We ran r2SCAN+D4 on AgPS3 in C2/m and found that its crystallographic density Dx is 3.69 g cm⁻³ and its formation energy ΔEcp relative to the most competing phases is 1 meV per atom.
When germanium diselenide in P4_2/nmc is calculated with r2SCAN+D4, the crystallographic density Dx is 4.94 g cm⁻³ and the formation energy ΔEcp relative to the most competing phases is 33 meV per atom. As measured, GeSe2 (orthorhombic) has a density of 4.345 g/cm³.
We ran r2SCAN meta-GGA on LiInSi2O6 in C2/c and found that its crystallographic density Dx is 4.03 g cm⁻³, its formation energy ΔEcp relative to the most competing phases is 0 meV per atom and its cohesive energy (E_coh) is 5.69 eV per atom.
We ran r2SCAN meta-GGA on FeSbS in P21/c and found that its crystallographic density Dx is 7.05 g cm⁻³, its formation energy ΔEcp relative to the most competing phases is 114 meV per atom and its cohesive energy (E_coh) is 3.64 eV per atom. Experimentally, FeSbS (P21/c) has a density of 6.91 g/cm³ (gudmundite, calculated from X-ray cell).
When CaHgO2 in R-3m is calculated with r2SCAN+rVV10, the crystallographic density Dx is 6.68 g cm⁻³, the formation energy ΔEcp relative to the most competing phases is -90 meV per atom and the cohesive energy (E_coh) is 4.12 eV per atom.
We ran r2SCAN meta-GGA on rock-salt EuTe in Fm-3m and found that its crystallographic density Dx is 6.57 g cm⁻³, its formation energy ΔEcp relative to the most competing phases is -526 meV per atom, its cohesive energy (E_coh) is 4.19 eV per atom and its electronic DOS g(EF) is 0.17 per eV per atom. When EuTe (Fm-3m) is measured, the density is 6.48 g/cm³.
We ran r2SCAN meta-GGA on calcium acetylide-II and found that its crystallographic density Dx is 2.21 g cm⁻³ and its cohesive energy (E_coh) is 5.91 eV per atom. Experiment gives it a density of 2.17 g/cm³ (II, X-ray density).
We ran r2SCAN+U on VOCl2 in Imm2 and found that its crystallographic density Dx is 2.90 g cm⁻³ and its formation energy ΔEcp relative to the most competing phases is -39 meV per atom. As measured, VOCl2 (Immm) has a density of 2.88 g/cm³ (293 K, pycnometry).